Task: estimate the r2SCAN on HSE06 geometries result for silicon-site scandium adjacent to silicon-site beryllium (Sc$_{Si}$–Be$_{Si}$) in 4H-carborundum (4H polytype, charge 0, spin 1/2, on the quasi-cubic site of Si and the quasi-cubic site of Si, about C1 symmetry, nucleus: C with 1 C at 1.50 Å, 2 Si at 1.90 to 1.91 Å and 1 Be at 1.91 Å, with the most spin) (remark: in a test radical the isotropic part was over 25% off the all-electron value).
Answer: isotropic ¹³C hyperfine coupling a 30.7 MHz and axial ¹³C hyperfine coupling b (A∥ = a + 2b) 24.0 MHz

Task: estimate the PBEsol on HSE06 geometries result for a boron substitutional adjacent to a boron substitutional (B$_{C}$–B$_{C}$) in diamond (carbon) (charge -1, spin 1/2, about D3d symmetry, nucleus: C with 3 C at 1.53 to 1.54 Å and 1 B at 1.56 Å, 1.56 Å from the atom with the most spin, mean of 6 alike).
Answer: isotropic ¹³C hyperfine coupling a 1.41 MHz, axial ¹³C hyperfine coupling b (A∥ = a + 2b) 3.17 MHz and net spin on the atom (in its Voronoi cell) 0.021 electrons